Calculated properties

the gas-phase ligand exchange RuHF4 + SiH4 → RuH2F3 + SiH3F was studied in transition-state theory with Eckart tunneling on PBE0-D3(BJ)//ωB97X-D3(BJ) (remark: not checked against measurements; needs a change of spin, so may be far slower), where its common logarithm of the quartet-path rate coefficient (cm³ molec⁻¹ s⁻¹) in the high-pressure limit (HPL) at 100 °C equals -18.8, its common logarithm of the quartet-path rate coefficient (cm³ molec⁻¹ s⁻¹) in the high-pressure limit (HPL) at 200 °C equals -17.5, its common logarithm of the quartet-path rate coefficient (cm³ molec⁻¹ s⁻¹) in the high-pressure limit (HPL) at 300 °C equals -16.7 and its common logarithm of the quartet-path rate coefficient (cm³ molec⁻¹ s⁻¹) in the high-pressure limit (HPL) at 400 °C equals -16.1.
the gas-phase abstraction GeH4 + NH2 → GeH3 + NH3 was studied in transition-state theory with Eckart tunneling on r2SCAN-D4//ωB97X-D3(BJ), where its base-10 logarithm of the limiting high-pressure rate constant k∞ in cm³ molecule⁻¹ s⁻¹ at 100 °C equals -11.2, its base-10 logarithm of the limiting high-pressure rate constant k∞ in cm³ molecule⁻¹ s⁻¹ at 200 °C equals -11.1, its base-10 logarithm of the limiting high-pressure rate constant k∞ in cm³ molecule⁻¹ s⁻¹ at 300 °C equals -11.1 and its base-10 logarithm of the limiting high-pressure rate constant k∞ in cm³ molecule⁻¹ s⁻¹ at 400 °C equals -11.0.
the gas-phase protolysis NiCp2 + CH3C(O)OH → Ni(CH3C(O)O)Cp + CpH was studied in transition-state theory with Eckart tunneling on PW6B95-D3(BJ)//ωB97X-D3(BJ) (remark: the same calculation in ωB97M-V missed its lab check on rates), where its base-10 logarithm of the limiting high-pressure rate constant k∞ in cm³ molecule⁻¹ s⁻¹ at 100 °C equals -24.2, its base-10 logarithm of the limiting high-pressure rate constant k∞ in cm³ molecule⁻¹ s⁻¹ at 200 °C equals -22.1, its base-10 logarithm of the limiting high-pressure rate constant k∞ in cm³ molecule⁻¹ s⁻¹ at 300 °C equals -20.6 and its base-10 logarithm of the limiting high-pressure rate constant k∞ in cm³ molecule⁻¹ s⁻¹ at 400 °C equals -19.6.
the gas-phase ligand exchange Pt(CH3)3Cp + GeH4 → PtH(CH3)2Cp + GeH3CH3 was studied in transition-state theory with Eckart tunneling on PBE0-D3(BJ)//ωB97X-D3(BJ) (remark: not checked against measurements; part of the path wasn't followed, so the barrier may be higher), where its base-10 logarithm of the limiting high-pressure rate constant k∞ in cm³ molecule⁻¹ s⁻¹ at 100 °C equals -34.0, its base-10 logarithm of the limiting high-pressure rate constant k∞ in cm³ molecule⁻¹ s⁻¹ at 200 °C equals -29.8, its base-10 logarithm of the limiting high-pressure rate constant k∞ in cm³ molecule⁻¹ s⁻¹ at 300 °C equals -27.0 and its base-10 logarithm of the limiting high-pressure rate constant k∞ in cm³ molecule⁻¹ s⁻¹ at 400 °C equals -25.0.
the reaction of CuI with SiH₂Cl₂ to form Cu(SiHCl₂) and HI in the gas phase was studied in transition-state theory with Eckart tunneling on ωB97M-V//ωB97X-D3(BJ) (remark: not checked against measurements), where its base-10 logarithm of the limiting high-pressure rate constant k∞ in cm³ molecule⁻¹ s⁻¹ at 100 °C equals -25.9, its base-10 logarithm of the limiting high-pressure rate constant k∞ in cm³ molecule⁻¹ s⁻¹ at 200 °C equals -23.1, its base-10 logarithm of the limiting high-pressure rate constant k∞ in cm³ molecule⁻¹ s⁻¹ at 300 °C equals -21.3 and its base-10 logarithm of the limiting high-pressure rate constant k∞ in cm³ molecule⁻¹ s⁻¹ at 400 °C equals -20.0.
gas-phase ligand exchange between IrCl₃ and SiH₂Cl₂ to form IrHCl₂ and SiHCl₃ was studied in transition-state theory with Eckart tunneling on CCSD(T)//ωB97X-D3(BJ) (remark: not checked against measurements; overstated, as the saddle lies below the reactants; strong spin-orbit coupling is left out; its basis overbinds saddles with such heavy atoms, so the barrier is probably too low), where its base-10 logarithm of the limiting high-pressure rate constant k∞ in cm³ molecule⁻¹ s⁻¹ at 100 °C equals -9.6, its base-10 logarithm of the limiting high-pressure rate constant k∞ in cm³ molecule⁻¹ s⁻¹ at 200 °C equals -9.6, its base-10 logarithm of the limiting high-pressure rate constant k∞ in cm³ molecule⁻¹ s⁻¹ at 300 °C equals -9.7 and its base-10 logarithm of the limiting high-pressure rate constant k∞ in cm³ molecule⁻¹ s⁻¹ at 400 °C equals -10.2.
Within transition-state theory with Eckart tunneling on PBE0-D3(BJ)//ωB97X-D3(BJ), the gas-phase abstraction Ir(CH3NC(CH3)NCH3)(CO)₂ + O → Ir(CH₃NC(CH₂)NCH₃)(CO)₂ + OH (Me-amd: N,N'-dimethylacetamidinate) (remark: not checked against measurements; overstated, as the saddle lies below the reactants) is found to have a base-10 logarithm of the limiting high-pressure rate constant k∞ in cm³ molecule⁻¹ s⁻¹ at 100 °C of -11.0, a base-10 logarithm of the limiting high-pressure rate constant k∞ in cm³ molecule⁻¹ s⁻¹ at 200 °C of -11.5, a base-10 logarithm of the limiting high-pressure rate constant k∞ in cm³ molecule⁻¹ s⁻¹ at 300 °C of -11.8 and a base-10 logarithm of the limiting high-pressure rate constant k∞ in cm³ molecule⁻¹ s⁻¹ at 400 °C of -12.0.
the gas-phase ligand exchange Ti(N(CH3)2)4 + Al(CH3)2Cl → Ti(N(CH3)2)3Cl + Al(N(CH3)2)(CH3)2 was studied in transition-state theory with Eckart tunneling on PW6B95-D3(BJ)//ωB97X-D3(BJ) (remark: not checked against measurements; a lower saddle may exist; overstated, as the saddle lies below the reactants), where its base-10 logarithm of the limiting high-pressure rate constant k∞ in cm³ molecule⁻¹ s⁻¹ at 100 °C equals -9.6, its base-10 logarithm of the limiting high-pressure rate constant k∞ in cm³ molecule⁻¹ s⁻¹ at 200 °C equals -9.6, its base-10 logarithm of the limiting high-pressure rate constant k∞ in cm³ molecule⁻¹ s⁻¹ at 300 °C equals -10.2 and its base-10 logarithm of the limiting high-pressure rate constant k∞ in cm³ molecule⁻¹ s⁻¹ at 400 °C equals -11.0.
the gas-phase abstraction Rh(MeCp)(chd) + F → Rh(cyclo[C(CH2)CHCHCHCH])(chd) + HF (chd: 1,3-cyclohexadiene) was studied in transition-state theory with Eckart tunneling on PBE0-D3(BJ)//ωB97X-D3(BJ) (remark: not checked against measurements; in ωB97M-V at 300 °C it's limited by collisions, so only an upper bound; overstated, as the saddle lies below the reactants), where its base-10 logarithm of the limiting high-pressure rate constant k∞ in cm³ molecule⁻¹ s⁻¹ at 100 °C equals -9.3, its base-10 logarithm of the limiting high-pressure rate constant k∞ in cm³ molecule⁻¹ s⁻¹ at 200 °C equals -9.2, its base-10 logarithm of the limiting high-pressure rate constant k∞ in cm³ molecule⁻¹ s⁻¹ at 300 °C equals -9.2 and its base-10 logarithm of the limiting high-pressure rate constant k∞ in cm³ molecule⁻¹ s⁻¹ at 400 °C equals -9.2.
the homogeneous gas-phase protolytic reaction between WF₆ and CH₃CH₂OH producing W(CH₃CH₂O)F₅ and HF was studied in transition-state theory with Eckart tunneling on ωB97M-V//ωB97X-D3(BJ) (remark: this method missed its lab check on rates), where its base-10 logarithm of the limiting high-pressure rate constant k∞ in cm³ molecule⁻¹ s⁻¹ at 100 °C equals -21.9, its base-10 logarithm of the limiting high-pressure rate constant k∞ in cm³ molecule⁻¹ s⁻¹ at 200 °C equals -20.4, its base-10 logarithm of the limiting high-pressure rate constant k∞ in cm³ molecule⁻¹ s⁻¹ at 300 °C equals -19.4 and its base-10 logarithm of the limiting high-pressure rate constant k∞ in cm³ molecule⁻¹ s⁻¹ at 400 °C equals -18.6.
Within transition-state theory with Eckart tunneling on ωB97M-V//ωB97X-D3(BJ), the gas-phase reaction Mo(MeCp)(CO)(NO) + SiF(OH)(OSiH3)2 → MoH(OSiF(OSiH3)2)(MeCp)(CO)(NO) (second reactant: a molecular model of a silanol beside a fluoride; surface modeled: silica) (remark: not checked against measurements; overstated, as the saddle lies below the reactants) is found to have a base-10 logarithm of the limiting high-pressure rate constant k∞ in cm³ molecule⁻¹ s⁻¹ at 100 °C of -14.3, a base-10 logarithm of the limiting high-pressure rate constant k∞ in cm³ molecule⁻¹ s⁻¹ at 200 °C of -15.0, a base-10 logarithm of the limiting high-pressure rate constant k∞ in cm³ molecule⁻¹ s⁻¹ at 300 °C of -15.5 and a base-10 logarithm of the limiting high-pressure rate constant k∞ in cm³ molecule⁻¹ s⁻¹ at 400 °C of -15.8.
Within transition-state theory with Eckart tunneling on ωB97M-V//ωB97X-D3(BJ), the gas-phase protolysis Al(CH₃CH(CH₃)O)(CH₃)Cl + HCl → Al(CH₃CH(CH₃)O)Cl₂ + CH₄ (remark: this method missed its lab check on rates) is found to have a base-10 logarithm of the limiting high-pressure rate constant k∞ in cm³ molecule⁻¹ s⁻¹ at 100 °C of -16.3, a base-10 logarithm of the limiting high-pressure rate constant k∞ in cm³ molecule⁻¹ s⁻¹ at 200 °C of -15.7, a base-10 logarithm of the limiting high-pressure rate constant k∞ in cm³ molecule⁻¹ s⁻¹ at 300 °C of -15.3 and a base-10 logarithm of the limiting high-pressure rate constant k∞ in cm³ molecule⁻¹ s⁻¹ at 400 °C of -14.9.
the gas-phase silylation Co(Me-amd)2 + Si2H6 → Co(Me-amd)(SiH3) + SiH3N(C(CH3)(NCH3))(CH3) (Me-amd: N,N'-dimethylacetamidinate) was studied in transition-state theory with Eckart tunneling on PW6B95-D3(BJ)//ωB97X-D3(BJ) (remark: not checked against measurements), where its base-10 logarithm of the limiting high-pressure rate constant k∞ in cm³ molecule⁻¹ s⁻¹ at 100 °C equals -18.9, its base-10 logarithm of the limiting high-pressure rate constant k∞ in cm³ molecule⁻¹ s⁻¹ at 200 °C equals -18.2, its base-10 logarithm of the limiting high-pressure rate constant k∞ in cm³ molecule⁻¹ s⁻¹ at 300 °C equals -17.7 and its base-10 logarithm of the limiting high-pressure rate constant k∞ in cm³ molecule⁻¹ s⁻¹ at 400 °C equals -17.4.
Within transition-state theory with Eckart tunneling on ωB97M-V//ωB97X-D3(BJ), the abstraction reaction WOF₄ + SiCl₃ → WOF₃ + SiCl₃F in the gas phase (remark: not checked against measurements; strong spin-orbit coupling is left out) is found to have a base-10 logarithm of the limiting high-pressure rate constant k∞ in cm³ molecule⁻¹ s⁻¹ at 100 °C of -18.3, a base-10 logarithm of the limiting high-pressure rate constant k∞ in cm³ molecule⁻¹ s⁻¹ at 200 °C of -17.6, a base-10 logarithm of the limiting high-pressure rate constant k∞ in cm³ molecule⁻¹ s⁻¹ at 300 °C of -17.1 and a base-10 logarithm of the limiting high-pressure rate constant k∞ in cm³ molecule⁻¹ s⁻¹ at 400 °C of -16.7.
Within transition-state theory with Eckart tunneling on r2SCAN-D4//ωB97X-D3(BJ), the formation of SiHF₂SiHI₂ from SiH₂I₂ and SiF₂ via gas-phase insertion (remark: the same calculation in ωB97M-V missed its lab check on rates; may be far slower at low pressure) is found to have a base-10 logarithm of the limiting high-pressure rate constant k∞ in cm³ molecule⁻¹ s⁻¹ at 100 °C of -24.9, a base-10 logarithm of the limiting high-pressure rate constant k∞ in cm³ molecule⁻¹ s⁻¹ at 200 °C of -22.7, a base-10 logarithm of the limiting high-pressure rate constant k∞ in cm³ molecule⁻¹ s⁻¹ at 300 °C of -21.3 and a base-10 logarithm of the limiting high-pressure rate constant k∞ in cm³ molecule⁻¹ s⁻¹ at 400 °C of -20.2.
Within transition-state theory with Eckart tunneling on CCSD(T)//ωB97X-D3(BJ), gas-phase ligand exchange between TaH₃F₂ and SiH₄ to form TaH₄F and SiH₃F (remark: not checked against measurements; its basis overbinds saddles with such heavy atoms, so the barrier is probably too low) is found to have a base-10 logarithm of the limiting high-pressure rate constant k∞ in cm³ molecule⁻¹ s⁻¹ at 100 °C of -27.7, a base-10 logarithm of the limiting high-pressure rate constant k∞ in cm³ molecule⁻¹ s⁻¹ at 200 °C of -24.7, a base-10 logarithm of the limiting high-pressure rate constant k∞ in cm³ molecule⁻¹ s⁻¹ at 300 °C of -22.8 and a base-10 logarithm of the limiting high-pressure rate constant k∞ in cm³ molecule⁻¹ s⁻¹ at 400 °C of -21.4.
the homogeneous gas-phase protolytic reaction between BBr(OCH₃)₂ and CH₃OH producing B(OCH₃)₃ and HBr was studied in transition-state theory with Eckart tunneling on r2SCAN-D4//ωB97X-D3(BJ) (remark: the same calculation in ωB97M-V missed its lab check on rates; overstated, as the saddle lies below the reactants), where its base-10 logarithm of the limiting high-pressure rate constant k∞ in cm³ molecule⁻¹ s⁻¹ at 100 °C equals -15.1, its base-10 logarithm of the limiting high-pressure rate constant k∞ in cm³ molecule⁻¹ s⁻¹ at 200 °C equals -15.1, its base-10 logarithm of the limiting high-pressure rate constant k∞ in cm³ molecule⁻¹ s⁻¹ at 300 °C equals -15.0 and its base-10 logarithm of the limiting high-pressure rate constant k∞ in cm³ molecule⁻¹ s⁻¹ at 400 °C equals -15.0.
Within transition-state theory with Eckart tunneling on ωB97M-V//ωB97X-D3(BJ), the gas-phase protolysis ScCp3 + N2H4 → Sc(NH2NH)Cp2 + CpH (remark: this method missed its lab check on rates) is found to have a base-10 logarithm of the limiting high-pressure rate constant k∞ in cm³ molecule⁻¹ s⁻¹ at 100 °C of -15.5, a base-10 logarithm of the limiting high-pressure rate constant k∞ in cm³ molecule⁻¹ s⁻¹ at 200 °C of -15.4, a base-10 logarithm of the limiting high-pressure rate constant k∞ in cm³ molecule⁻¹ s⁻¹ at 300 °C of -15.2 and a base-10 logarithm of the limiting high-pressure rate constant k∞ in cm³ molecule⁻¹ s⁻¹ at 400 °C of -15.1.
Within transition-state theory with Eckart tunneling on CCSD(T)//ωB97X-D3(BJ), the gas-phase reaction MoCl5 + SiH3OH → Mo(OSiH3)Cl4 + HCl (second reactant: a molecular model of a lone silanol, in its smallest model; surface modeled: silica) (remark: not checked against measurements; its basis overbinds saddles with such heavy atoms, so the barrier is probably too low) is found to have a base-10 logarithm of the limiting high-pressure rate constant k∞ in cm³ molecule⁻¹ s⁻¹ at 100 °C of -16.6, a base-10 logarithm of the limiting high-pressure rate constant k∞ in cm³ molecule⁻¹ s⁻¹ at 200 °C of -16.3, a base-10 logarithm of the limiting high-pressure rate constant k∞ in cm³ molecule⁻¹ s⁻¹ at 300 °C of -16.1 and a base-10 logarithm of the limiting high-pressure rate constant k∞ in cm³ molecule⁻¹ s⁻¹ at 400 °C of -15.9.
Within transition-state theory with Eckart tunneling on PBE0-D3(BJ)//ωB97X-D3(BJ), the homogeneous gas-phase protolytic reaction between MoF₅ and HCOOH producing Mo(HCOO)F₄ and HF (remark: the same calculation in ωB97M-V missed its lab check on rates; a lower saddle may exist; overstated, as the saddle lies below the reactants) is found to have a base-10 logarithm of the limiting high-pressure rate constant k∞ in cm³ molecule⁻¹ s⁻¹ at 100 °C of -14.5, a base-10 logarithm of the limiting high-pressure rate constant k∞ in cm³ molecule⁻¹ s⁻¹ at 200 °C of -14.5, a base-10 logarithm of the limiting high-pressure rate constant k∞ in cm³ molecule⁻¹ s⁻¹ at 300 °C of -14.5 and a base-10 logarithm of the limiting high-pressure rate constant k∞ in cm³ molecule⁻¹ s⁻¹ at 400 °C of -14.4.
the gas-phase protolysis Ir(acac)3 + CH3OH → Ir(CH3O)(acac)2 + Hacac (Hacac: acetylacetone (enol), acac: acetylacetonate) was studied in transition-state theory with Eckart tunneling on PBE0-D3(BJ)//ωB97X-D3(BJ) (remark: the same calculation in ωB97M-V missed its lab check on rates; in ωB97M-V at 300 °C it's limited by the products' separation, so only an upper bound), where its base-10 logarithm of the limiting high-pressure rate constant k∞ in cm³ molecule⁻¹ s⁻¹ at 100 °C equals -30.3, its base-10 logarithm of the limiting high-pressure rate constant k∞ in cm³ molecule⁻¹ s⁻¹ at 200 °C equals -25.3, its base-10 logarithm of the limiting high-pressure rate constant k∞ in cm³ molecule⁻¹ s⁻¹ at 300 °C equals -22.4 and its base-10 logarithm of the limiting high-pressure rate constant k∞ in cm³ molecule⁻¹ s⁻¹ at 400 °C equals -21.0.
Within transition-state theory with Eckart tunneling on PBE0-D3(BJ)//ωB97X-D3(BJ), the homogeneous gas-phase protolytic reaction between Rh(CH₂CHCH₂)₃ and PH₃ producing Rh(CH₂CHCH₂)₂(PH₂) and CH₃CHCH₂ (remark: the same calculation in ωB97M-V missed its lab check on rates) is found to have a base-10 logarithm of the limiting high-pressure rate constant k∞ in cm³ molecule⁻¹ s⁻¹ at 100 °C of -16.4, a base-10 logarithm of the limiting high-pressure rate constant k∞ in cm³ molecule⁻¹ s⁻¹ at 200 °C of -16.0, a base-10 logarithm of the limiting high-pressure rate constant k∞ in cm³ molecule⁻¹ s⁻¹ at 300 °C of -15.6 and a base-10 logarithm of the limiting high-pressure rate constant k∞ in cm³ molecule⁻¹ s⁻¹ at 400 °C of -15.4.
Within transition-state theory with Eckart tunneling on CCSD(T)//ωB97X-D3(BJ), gas-phase ligand exchange between TaH(CH₃)₂Cl₂ and SiH₄ to form TaH₂(CH₃)Cl₂ and SiH₃CH₃ (remark: not checked against measurements; its basis overbinds saddles with such heavy atoms, so the barrier is probably too low) is found to have a base-10 logarithm of the limiting high-pressure rate constant k∞ in cm³ molecule⁻¹ s⁻¹ at 100 °C of -27.5, a base-10 logarithm of the limiting high-pressure rate constant k∞ in cm³ molecule⁻¹ s⁻¹ at 200 °C of -24.7, a base-10 logarithm of the limiting high-pressure rate constant k∞ in cm³ molecule⁻¹ s⁻¹ at 300 °C of -22.9 and a base-10 logarithm of the limiting high-pressure rate constant k∞ in cm³ molecule⁻¹ s⁻¹ at 400 °C of -21.6.
Within transition-state theory with Eckart tunneling on PW6B95-D3(BJ)//ωB97X-D3(BJ), the gas-phase abstraction Cu(P(CH3)3)(acac) + H → Cu(P(CH2)(CH3)2)(acac) + H2 (acac: acetylacetonate) (remark: not checked against measurements) is found to have a base-10 logarithm of the limiting high-pressure rate constant k∞ in cm³ molecule⁻¹ s⁻¹ at 100 °C of -13.7, a base-10 logarithm of the limiting high-pressure rate constant k∞ in cm³ molecule⁻¹ s⁻¹ at 200 °C of -13.1, a base-10 logarithm of the limiting high-pressure rate constant k∞ in cm³ molecule⁻¹ s⁻¹ at 300 °C of -12.7 and a base-10 logarithm of the limiting high-pressure rate constant k∞ in cm³ molecule⁻¹ s⁻¹ at 400 °C of -12.3.
Within transition-state theory with Eckart tunneling on PBE0-D3(BJ)//ωB97X-D3(BJ), gas-phase ligand exchange between SiH₃OCH₃ and BH₃ to form SiH₄ and BH₂OCH₃ (remark: not checked against measurements; overstated, as the saddle lies below the reactants) is found to have a base-10 logarithm of the limiting high-pressure rate constant k∞ in cm³ molecule⁻¹ s⁻¹ at 100 °C of -11.2, a base-10 logarithm of the limiting high-pressure rate constant k∞ in cm³ molecule⁻¹ s⁻¹ at 200 °C of -11.7, a base-10 logarithm of the limiting high-pressure rate constant k∞ in cm³ molecule⁻¹ s⁻¹ at 300 °C of -12.0 and a base-10 logarithm of the limiting high-pressure rate constant k∞ in cm³ molecule⁻¹ s⁻¹ at 400 °C of -12.3.
Within transition-state theory with Eckart tunneling on ωB97M-V//ωB97X-D3(BJ), the abstraction reaction AlH(CH₃)₂ + CF₃ → Al(CH₃)₂ + CHF₃ in the gas phase is found to have a base-10 logarithm of the limiting high-pressure rate constant k∞ in cm³ molecule⁻¹ s⁻¹ at 100 °C of -14.9, a base-10 logarithm of the limiting high-pressure rate constant k∞ in cm³ molecule⁻¹ s⁻¹ at 200 °C of -14.7, a base-10 logarithm of the limiting high-pressure rate constant k∞ in cm³ molecule⁻¹ s⁻¹ at 300 °C of -14.6 and a base-10 logarithm of the limiting high-pressure rate constant k∞ in cm³ molecule⁻¹ s⁻¹ at 400 °C of -14.5.
Within transition-state theory with Eckart tunneling on ωB97M-V//ωB97X-D3(BJ), the homogeneous gas-phase protolytic reaction between SiBr(NH₂)₃ and NH₃ producing Si(NH₂)₄ and HBr (remark: this method missed its lab check on rates) is found to have a base-10 logarithm of the limiting high-pressure rate constant k∞ in cm³ molecule⁻¹ s⁻¹ at 100 °C of -21.5, a base-10 logarithm of the limiting high-pressure rate constant k∞ in cm³ molecule⁻¹ s⁻¹ at 200 °C of -19.9, a base-10 logarithm of the limiting high-pressure rate constant k∞ in cm³ molecule⁻¹ s⁻¹ at 300 °C of -18.8 and a base-10 logarithm of the limiting high-pressure rate constant k∞ in cm³ molecule⁻¹ s⁻¹ at 400 °C of -18.1.
Within transition-state theory with Eckart tunneling on PBE0-D3(BJ)//ωB97X-D3(BJ), the gas-phase protolysis Sn(CH3)4 + CH3SH → Sn(CH3S)(CH3)3 + CH4 (remark: the same calculation in ωB97M-V missed its lab check on rates) is found to have a base-10 logarithm of the limiting high-pressure rate constant k∞ in cm³ molecule⁻¹ s⁻¹ at 100 °C of -33.5, a base-10 logarithm of the limiting high-pressure rate constant k∞ in cm³ molecule⁻¹ s⁻¹ at 200 °C of -29.5, a base-10 logarithm of the limiting high-pressure rate constant k∞ in cm³ molecule⁻¹ s⁻¹ at 300 °C of -26.7 and a base-10 logarithm of the limiting high-pressure rate constant k∞ in cm³ molecule⁻¹ s⁻¹ at 400 °C of -24.7.
the gas-phase protolysis HfCl4 + CH3CH(CH3)OH → Hf(CH3CH(CH3)O)Cl3 + HCl was studied in transition-state theory with Eckart tunneling on CCSD(T)//ωB97X-D3(BJ) (remark: the same calculation in ωB97M-V missed its lab check on rates; its basis overbinds saddles with such heavy atoms, so the barrier is probably too low), where its base-10 logarithm of the limiting high-pressure rate constant k∞ in cm³ molecule⁻¹ s⁻¹ at 100 °C equals -13.4, its base-10 logarithm of the limiting high-pressure rate constant k∞ in cm³ molecule⁻¹ s⁻¹ at 200 °C equals -13.7, its base-10 logarithm of the limiting high-pressure rate constant k∞ in cm³ molecule⁻¹ s⁻¹ at 300 °C equals -13.8 and its base-10 logarithm of the limiting high-pressure rate constant k∞ in cm³ molecule⁻¹ s⁻¹ at 400 °C equals -13.9.
the gas-phase protolysis WH2(O)Cl2 + H2 → WH3(O)Cl + HCl was studied in transition-state theory with Eckart tunneling on PW6B95-D3(BJ)//ωB97X-D3(BJ) (ωB97X-V for some structures) (remark: the same calculation in ωB97M-V missed its lab check on rates), where its base-10 logarithm of the limiting high-pressure rate constant k∞ in cm³ molecule⁻¹ s⁻¹ at 100 °C equals -27.9, its base-10 logarithm of the limiting high-pressure rate constant k∞ in cm³ molecule⁻¹ s⁻¹ at 200 °C equals -24.6, its base-10 logarithm of the limiting high-pressure rate constant k∞ in cm³ molecule⁻¹ s⁻¹ at 300 °C equals -22.4 and its base-10 logarithm of the limiting high-pressure rate constant k∞ in cm³ molecule⁻¹ s⁻¹ at 400 °C equals -20.8.
Within transition-state theory with Eckart tunneling on ωB97M-V//ωB97X-D3(BJ), the formation of Sc(N(CH₃)₂)2(SiH₃) and SiH₃N(CH₃)₂ from Sc(N(CH₃)₂)3 and Si₂H₆ in the gas phase (remark: not checked against measurements; overstated, as the saddle lies below the reactants) is found to have a base-10 logarithm of the limiting high-pressure rate constant k∞ in cm³ molecule⁻¹ s⁻¹ at 100 °C of -14.6, a base-10 logarithm of the limiting high-pressure rate constant k∞ in cm³ molecule⁻¹ s⁻¹ at 200 °C of -14.7, a base-10 logarithm of the limiting high-pressure rate constant k∞ in cm³ molecule⁻¹ s⁻¹ at 300 °C of -14.8 and a base-10 logarithm of the limiting high-pressure rate constant k∞ in cm³ molecule⁻¹ s⁻¹ at 400 °C of -14.9.
Within transition-state theory with Eckart tunneling on PBE0-D3(BJ)//ωB97X-D3(BJ), the gas-phase abstraction Pt(CH3)2(cod) + Br → Pt(cyclo[CH2CH2CHCHCH2CHCHCH])(CH3)2 + HBr (cod: 1,5-cyclooctadiene) (remark: not checked against measurements) is found to have a base-10 logarithm of the limiting high-pressure rate constant k∞ in cm³ molecule⁻¹ s⁻¹ at 100 °C of -9.6, a base-10 logarithm of the limiting high-pressure rate constant k∞ in cm³ molecule⁻¹ s⁻¹ at 200 °C of -9.8, a base-10 logarithm of the limiting high-pressure rate constant k∞ in cm³ molecule⁻¹ s⁻¹ at 300 °C of -10.0 and a base-10 logarithm of the limiting high-pressure rate constant k∞ in cm³ molecule⁻¹ s⁻¹ at 400 °C of -10.1.